Calculated properties

ωB97M-V/SMD//B3LYP-D4 gives the second intermediate in the aqueous cleavage of the Si-H bond of Si(OH)3-H by NH2O⁻ (3 further explicit waters, etchant at 1 mol/L, associative path; at this point: with the bond broken and a new group on the center) a net atomic charge of the silicon centre from intrinsic atomic orbitals of 1.93 e and an IAO charge q(H) of the leaving atom of -0.53 e.
ωB97M-V/SMD//B3LYP-D4 predicts that the fourth transition state in the aqueous cleavage of the Si-Si bond of SiH(SiH3)2-SiH3 (a cluster model of silicon) by F⁻ (4 further explicit waters, etchant at 1 mol/L, associative path; at this point: H transfer) has a net atomic charge of the silicon centre from intrinsic atomic orbitals of 0.73 e and an IAO charge q(Si) of the leaving atom of -0.09 e.
ωB97M-V/SMD//B3LYP-D4 predicts that the third transition state in the aqueous cleavage of the Si-Si bond of SiH-Si at a corner of a ten-atom cage cut from silicon and capped with H, as on a (111) face (a cluster model of silicon) by water (helped by H3PO4) (3 further explicit waters, etchant at 1 mol/L, associative path; at this point: 2 H transfers) has a net atomic charge of the silicon centre from intrinsic atomic orbitals of 0.67 e and an IAO charge q(Si) of the leaving atom of -0.18 e.
ωB97M-V/SMD//B3LYP-D4 gives transition state 3 of H3O⁺-promoted hydrolytic cleavage of the Si-Ge bond in the SiGe model cluster Si(OH)3-GeH3, aqueous (3 further explicit waters, etchant at 1 mol/L, associative path; at this point: 3 H transfers) a net atomic charge of the silicon centre from intrinsic atomic orbitals of 1.98 e and an IAO charge q(Ge) of the leaving atom of -0.16 e.
ωB97M-V/SMD//B3LYP-D4 predicts that the second intermediate in the aqueous cleavage of the Si-Si bond of SiH(OH)-SiH2 in the ring SiH(OH)(SiH2)5 (a cluster model of amorphous silicon) by OH⁻ (3 further explicit waters, etchant at 1 mol/L, associative path; at this point: with the bond broken and a new group on the center) has a net atomic charge of the silicon centre from intrinsic atomic orbitals of 1.23 e and an IAO charge q(Si) of the leaving atom of -0.32 e.
ωB97M-V/SMD//B3LYP-D4 gives the second intermediate in the cleavage of the Si–Ge bond of the SiGe cluster model Si(SiH3)2(OH)-GeH3 by OH⁻ in aqueous solution (3 further explicit waters, etchant at 1 mol/L, associative path; at this point: with the bond broken and a new group on the center) a net atomic charge of the silicon centre from intrinsic atomic orbitals of 1.06 e and an IAO charge q(Ge) of the leaving atom of -0.36 e.